Calculated properties

formula & space group & case & method & remark & energy of cleavage [J m⁻²] \\
\hline
Ca2CdI6 & P-31m & sheet, 4 layers & HSE06+D3 & - & 0.13 \\
Zr$_2$HfS$_3$Se$_3$ & Cm, #8 & ultrathin sheet, layer number N = 1 & PET-OMat-S+D3(BJ) (machine-learned potential) & - & 0.42 \\
PbO & Pnma, #62 & ultrathin sheet, 4 monolayers & r²SCAN+rVV10 & - & 0.36 \\
Bi$_2$S$_2$Te & R3m, #160 & ultrathin sheet, 2 monolayers & r²SCAN+D3(BJ) & - & 0.38 \\
TiZrHf$_2$Se$_8$ & C2/m, #12 & ultrathin sheet, 2 monolayers & PET-OMAD-S+D3(BJ) (machine-learned potential) & - & 0.81 \\
ZnPbSe$_2$ & P6$_3$mc, #186 & ultrathin sheet, layer number N = 1 & r²SCAN+rVV10 & - & 0.87 \\
Nb$_2$PdS$_4$Se$_2$ & C2/m, #12 & ultrathin sheet, 2 monolayers & r²SCAN+D3(BJ) & - & 0.47 \\
Ga$_5$InTe$_4$S$_2$ & Cm, #8 & ultrathin sheet, 3 monolayers & r²SCAN+D3(BJ) & doubtful & 0.27 \\
MoTaS$_4$ & Pc, #7 & ultrathin sheet, layer number N = 1 & r²SCAN+D3(BJ) & - & 0.48 \\
BiSb$_3$Te$_6$ & Pm, #6 & ultrathin sheet, 2 monolayers & rev-vdW-DF2 & doubtful & 0.28 \\
HfNa$_2$I$_6$ & R$\bar{3}$, #148 & ultrathin sheet, 3 monolayers & HSE06+D3 & - & 0.13 \\
ZrSe5 & Cmcm & sheet, 2 layers & PET-OMAD-S+D3(BJ) (machine-learned potential) & - & 0.57 \\